compound; symmetry; system; functional; computed band gap [eV]
rhombohedral Ra₅N₃; #166; -; HSE06; 0.0
triclinic Fe₂SnSe₅; #2; spin polarisation off; r2SCAN+rVV10; 0.7
orthorhombic MoReIr₂; #25; -; r2SCAN; 0.0
trigonal LaCuTeSe; #156; -; DD-RSH-CAM with spin-orbit coupling; 1.7
triclinic Ba₄HfN₄; #2; -; HSE06; 1.8
Cs2TeCl2F4; C2/c; -; HSE06; 4.5
monoclinic PbHg₆Al₈Te₂₀; #5; -; HSE06; 1.4
Ba12SrO6(O2)7; R-3; -; HSE06; 5.0